{"compound": "hydroxyl-covered monoclinic HfO₂(1̄11) with OH densities of 2.3 nm⁻² (terminal) and 2.3 nm⁻² (bridging)", "system": "surface Hf atom (bonded to 7 O; 1.8 Å below the adsorbate-free surface's top heavy atom) beside intact adsorbed TaF5, coverage 0.76 per nm²", "method": "HSE06 ΔSCF on r2SCAN+rVV10 geometries", "remark": "its lab check passed, but had no case like this; partly dissociated, with a bond stretched by over 18%; its calibration, in a metal, may not carry over; a bond of the surface opens; less sure for a transition metal in a compound", "EB(Hf 4f7/2) (adsorbate-free surface E_vac = 0, calibrated to one experimental line) [eV]": 21.31}
{"compound": "In-Ga-Zn oxide (amorphous, 1:1:2 metal atomic ratio)", "system": "O atom (bonded to 1 Ga and 3 Zn; 2.54 Å from the defect) at an O vacancy with one H 3.4 Å away (charge -1; as H on metal; the missing O was bonded to 1 Ga and 3 Zn; the metals nearest to the vacant site are Zn at 1.5 Å, Ga at 1.6 Å, Zn at 2.8 Å, Zn at 3.3 Å and Zn at 3.4 Å)", "method": "DFT (r2SCAN)", "remark": "such values missed their lab check; a learned potential made the glass; metals trap two of the electrons, and in HSE06 such forms are almost never as stable as charge +1", "NQCC C_Q for ¹⁷O [MHz]": 2.17, "electric field gradient asymmetry parameter": 0.77}
{"compound": "gaseous IrMe2", "system": "name: dimethyliridium", "method": "binary-encounter-Bethe (BEB) theory on G0W0 levels//ωB97X-D3(BJ)", "remark": "not checked against measurements", "total electron ionization cross section at 50 eV [Å²]": 14.6, "total electron ionization cross section at 70 eV [Å²]": 15.0, "total electron ionization cross section at 100 eV [Å²]": 14.4, "total electron ionization cross section at 200 eV [Å²]": 11.2, "total electron ionization cross section at 500 eV [Å²]": 6.53, "total electron ionization cross section at 1000 eV [Å²]": 3.94}
{"compound": "tungsten monocarbide", "space_group": "P6̄m2, #187", "system": "palladium substitutional on tungsten (Pd(W))", "method": "PBEsol on r2SCAN geometries", "remark": "not checked against measurements", "heat of solution of palladium (references: bulk Pd and bulk W) [eV]": 3.60}
{"compound": "In-Ga-Zn oxide (amorphous, 2:3:1 metal atomic ratio)", "system": "O atom (bonded to 2 In and 1 Ga; 3.02 Å from the defect) at an O vacancy (charge 0; the missing O was bonded to 3 In; nearest metals In at 1.4 Å, In at 2.1 Å, In at 2.2 Å, Ga at 3.1 Å and Zn at 3.3 Å)", "method": "HSE06 on r2SCAN geometries", "remark": "such values missed their lab check; a learned potential made the glass", "NQCC C_Q for ¹⁷O [MHz]": 6.52}
{"compound": "reaction Pt(CH3)3(Cp)* + H* → Pt(CH3)3* + CpH* on Si-terminated PtSi(011) (axes b < a < c) precovered with 2.5 H per nm²", "system": "1.58 nm² cell", "method": "harmonic transition-state theory on RPBE//rev-vdW-DF2", "remark": "the path may rise further; only an estimate, as no saddle converged; may be too fast, as any rise to the separated fragments isn't counted", "log10 of the forward rate coefficient in s⁻¹ per surface site at 200 °C, for unit coverages of the reactants": -1.2, "log10 of the forward rate coefficient in s⁻¹ per surface site at 300 °C, for unit coverages of the reactants": 1.2, "log10 of the forward rate coefficient in s⁻¹ per surface site at 400 °C, for unit coverages of the reactants": 2.8}
{"compound": "gas-phase adduct of Sc(CH₃O)₂Cl with CH₃OH preceding protonolysis to Sc(CH₃O)₃ and HCl", "system": "singlet", "method": "PW6B95-D3(BJ)//ωB97X-D3(BJ)", "remark": "not checked against measurements", "relative enthalpy ΔH at 298 K (isolated reactants taken as zero) [kJ mol⁻¹]": -102.4}
{"compound": "surface reaction HCHO* → CH₂* + O* over Ir(111) in the presence of 3.1 adsorbed acac groups per nm²", "system": "1.61 nm² cell, acac: acetylacetonate", "method": "harmonic transition-state theory on rev-vdW-DF2", "remark": "this method missed its lab check on clean surfaces' barriers; the layer has a lower arrangement that the search missed; the barrier may be too high, as the path starts above the reactants' lowest state; the search may have missed a lower arrangement of the layer", "log10 of the unblocked reaction probability per gas-surface encounter at 300 °C (no blocking by the layer)": -10.6}